Calculated properties

| formula | space group | case | method | remark | result |
|---|---|---|---|---|---|
| amorphous SrTiO3 network | - | reaction Sr-O + H2O → Sr-OH + H-O of one molecule with one Sr-O bond, at one 2.41 Å bond picked for a low product, with the attacked Sr bonded to 7 O, and the leaving O to 1 Ti and 3 Sr at angles of 98°, 112° and 116° to the bond | r2SCAN+rVV10 | this method missed its lab check on reaction energies; a learned potential made the glass; other bonds change too; the search is unsure in glasses with a metal; the attacked bond doesn't fully break | ΔrG at 25 °C and gas partial pressures of 1 bar each -0.63 eV; ΔrG at 400 °C and gas partial pressures of 1 bar each -0.03 eV; ΔrG at 900 °C and gas partial pressures of 1 bar each 0.74 eV |
| 4H-SiC (P63mc) with Sn on 2.78% of the C sites (1.3×10²¹ cm⁻³) | - | periodic array of neutral dopants, site beside 4 Si (hexagonal), at the undoped r2SCAN lattice, site symmetry 3m, no spin-orbit coupling | TASK on r2SCAN geometries | not checked against measurements; another form is close in energy, and other methods may prefer it | doped-to-undoped conduction band velocity ratio at the filling level for one electron per dopant, corrected for supercell band folding 0.98; unfolded CB spectral weight at EF assuming 1 e⁻ per dopant 80 %; proportion of conduction-band wavefunction weight on Sn sites at EF assuming one electron per dopant 4.6 %; conduction-band character from the original atom on the dopant site before substitution, at the one-electron-per-dopant Fermi level 0.7 % |
| two-atom system of uncharged W and Hg in free space | - | classical trajectories on the repulsive branch of the lowest potential curve found, at the stated c.m. energy | scalar-relativistic MP2 | not checked against measurements; less sure, as one determinant describes the pair poorly | σm at 100 eV 5.73 Å²; σm at 300 eV 3.76 Å² |
| wurtzite-structure AlN with 16.7% of its cation sites occupied by In | - | (0001) epitaxial film, -2% biaxial strain, alloy modeled by one Al40In8N48 SQS | r2SCAN+rVV10 | - | average QTAIM atomic charge of Al 2.50 e; average QTAIM atomic charge of In 1.55 e; average QTAIM atomic charge of N -2.34 e |
| reaction 7/2 RhSi(s) + [RhCl(PF3)2]2(g) → 7/3 Rh2P(s) + 5/6 RhP2(s) + 1/2 SiCl4(g) + 3 SiF4(g) | - | - | rev-vdW-DF2 | this method missed its lab check, putting depositions too far uphill | electronic reaction energy ΔEr -10.63 eV; free energy change of the reaction at 200 °C, 1 bar of each gas -12.28 eV; free energy change of the reaction at 300 °C, 1 bar of each gas -12.59 eV; free energy change of the reaction at 400 °C, 1 bar of each gas -12.88 eV |
| gaseous TaCl5(PMe3) | - | - | PBE0-D3(BJ) | - | smallest Ta-Cl interatomic distance, central atom to ligand 2.288 Å; longest tantalum-chlorine distance from centre to ligand 2.341 Å; coordination bond length Ta-P, central atom to ligand 2.692 Å; IAO partial charge of the central Ta atom 1.22 e; net Bader charge on the Ta center 2.59 e |
| D022 titanium trialuminide | I4/mmm, tetragonal | - | rev-vdW-DF2 | - | ΔHf(298 K), harmonic approximation -0.400 eV/atom |
| gaseous B(vinyl)Cl2 | - | name: dichloro(vinyl)borane | binary-encounter-Bethe (BEB) theory on Hartree-Fock orbitals with an ωB97M-V threshold | not checked against measurements | σ_ion (total, electron impact, 100 eV) 11.8 Å²; σ_ion (total, electron impact, 200 eV) 9.21 Å²; σ_ion (total, electron impact, 500 eV) 5.34 Å²; σ_ion (total, electron impact, 1000 eV) 3.22 Å² |
| Hf0.5Zr0.5O2 in the tetragonal P42/nmc phase with 12.5% cerium substitution on the cation sublattice | - | epitaxially strained to the (001) plane of the polar phase at 0% biaxial strain, in its own lowest-energy orientation, single Hf14Zr14Ce4O64 SQS | r2SCAN+rVV10 | this method missed its lab check | tr(ε^S)/3 (static, relative) 69.6; strain-clamped static relative permittivity normal to the film, fourfold axis perpendicular to the film normal 97.1; lowest principal clamped static permittivity ε^S 20.3; intermediate principal static dielectric constant (strain-clamped) 82.6; largest principal static εr at constant strain 106.0 |
| β-strontium disilicide | I41/amd, tetragonal | r2SCAN-relaxed structure | r2SCAN | - | ⟨vF⟩ 6.61 ×10⁵ m/s |
| the gas-phase reaction WOF4(NCMe) → WOF4 + MeCN | - | NCMe: acetonitrile | a collision-limit estimate on ωB97M-V//PBE0-D3(BJ) | not checked against measurements | upper limit of log10 k∞ (k∞ in s⁻¹) at 200 °C 8.2; upper limit of log10 k∞ (k∞ in s⁻¹) at 300 °C 9.6; upper limit of log10 k∞ (k∞ in s⁻¹) at 400 °C 10.6 |
| Na_Li defect at the (11-20) 180° domain wall in R3c LiNbO3 | - | on the Y wall with the defect in charge state 0 at (0.25, 0.25, 0.25) of the paraelectric parent's rhombohedral cell, one defect every 82 Å² of wall | LDA on r2SCAN+rVV10 geometries | not checked against measurements | defect binding energy at the domain wall, where positive values favour binding 0.019 eV; unsigned energy difference of the defect between the two domains 0.003 eV |